First-principles data

[ωB97M-V/SMD//B3LYP-D4 with no outer waters] aqueous species WO₂(C₄H₄O₆)(OH)⁻, distorted octahedral, singlet, ligand bound by 1 alcohol O and 2 carboxyl O, protonated at alcohol O and carboxyl O; ligand, in any protonation state: L-tartrate: Wiberg bond order from W to the ligand's alcohol O = 0.70, min. WBI, W–O(ligand carboxyl) = 0.12, largest Wiberg bond index between W and a carboxyl O of the ligand = 0.33, smallest Wiberg bond order between W and an oxo ligand = 1.61, highest Wiberg bond index between tungsten and an oxo oxygen = 1.63, Wiberg index W_W–OH = 0.79